First-principles data

AsNa2PZn2 (#115) was studied in GGA-PBEsol (remark: doubtful: the gap is so narrow that the bands may be inverted), where its mean electron effective mass equals 0.02 m_e.

Within mBJ, Sr2CoH5 (I4mm) (remark: doubtful) is found to have a mean electron effective mass of 1.05 m_e.

Within rVV10, C6H8Ga2O4 (#2) is found to have a mean electron effective mass of 0.69 m_e.

Within HISS, SSe5SiSn2 (#156) is found to have a mean electron effective mass of 0.48 m_e.

GeS4Sc2 (#12) (on the lattice of GeIn2S4) was studied in r²SCAN, where its mean electron effective mass equals 0.74 m_e.

BGaN2 (#156) (+2% biaxial strain in the (0001) plane) was studied in MVS, where its mean electron effective mass equals 0.33 m_e.

Within mBEEF, Ba4Bi2S (#139) is found to have a mean electron effective mass of 0.14 m_e.

Cl2OZn2 (#70) (+1.5% uniaxial strain along [001], other dimensions held) was studied in HSE, where its mean electron effective mass equals 0.32 m_e.

Within WC, Al2In3PSb4 (#5) (+1.5% biaxial strain in the (001) plane) (remark: doubtful: the gap is so narrow that the bands may be inverted) is found to have a mean electron effective mass of 0.03 m_e.

Sr2NiWO6 (strontium nickel tungstate) (#87) was studied in r²SCAN (remark: doubtful), where its mean electron effective mass equals 0.91 m_e.

Within r2SCAN+D3(BJ), GaIn3SSe3 (#160) (+1.2% shear strain between [11-20] and [0001]) is found to have a mean electron effective mass of 0.13 m_e.

Cl2H5N (#44) (+5.4% shear strain between [010] and [001]) was studied in r2SCAN+rVV10, where its mean electron effective mass equals 0.46 m_e.

OsS2Br12 (C2/m) was studied in r2SCAN+rVV10 (remark: doubtful), where its mean electron effective mass equals 1.82 m_e.

CaI4K2 (#139) was studied in r²SCAN, where its mean electron effective mass equals 0.62 m_e.

Within WC, wurtzite lithium bromide (#186) (at 1.5 GPa) is found to have a mean electron effective mass of 0.39 m_e.

Within r2SCAN+D3(BJ), C4H5BrN2O (#2) (-1% biaxial strain in the (001) plane) (remark: doubtful) is found to have a mean electron effective mass of 4.48 m_e.

Within vdW-DF2, CsNbO4Rb2 (#39) is found to have a mean electron effective mass of 0.55 m_e.

Within r²SCAN, cubic cesium lead fluoride (#221) is found to have a mean electron effective mass of 0.43 m_e.

As2B3InN2 (#25) was studied in r2SCAN+D3(BJ), where its mean electron effective mass equals 0.10 m_e.

In the lab, unstrained Si (phase not stated) shows an electron mass of 0.19 m_e (smallest effective mass). Within HSE, open-framework Si (Si24) (Cmcm) (-0.8% uniaxial strain along [001]) is found to have a mean electron effective mass of 0.28 m_e.

Within r²SCAN, Ag2SiTe4Zn (#121) is found to have a mean electron effective mass of 0.09 m_e.

Within SOGGA, Ag2POF5 (Imm2) is found to have a mean electron effective mass of 0.56 m_e.

Within GGA-PBEsol, BaTi2O5 (barium dititanate) (#12) (at 4 GPa) is found to have a mean electron effective mass of 0.81 m_e.

Within r²SCAN, C4H5N3O2 (#1) (+1% uniaxial strain along [010]) (remark: doubtful) is found to have a mean electron effective mass of 2.89 m_e.

CSe2 (carbon diselenide) (#205) was studied in DFT-LDA, where its mean electron effective mass equals 1.82 m_e.

Within GGA-PBEsol, SnGa4S7 (Pc) (-2% biaxial strain in the (001) plane) (remark: doubtful) is found to have a mean electron effective mass of 0.45 m_e.

C56H62Ge2 (#2) was studied in rVV10 (remark: doubtful), where its mean electron effective mass equals 2.13 m_e.

α-carbon tetrafluoride (at 4 GPa) was studied in GLLB-SC, where its mean electron effective mass equals 0.74 m_e.

Within SCAN, K2Li2HfSe4 (C2/m) (remark: doubtful) is found to have a mean electron effective mass of 0.46 m_e.

Within r2SCAN+rVV10, PtSnSe3 (C2/m) (remark: doubtful) is found to have a mean electron effective mass of 0.33 m_e.

Within HSE06+D3, CS14 (#166) (at 0.5 GPa) is found to have a mean electron effective mass of 0.60 m_e.

Within HISS, AlGaP2 (#156) is found to have a mean electron effective mass of 0.34 m_e.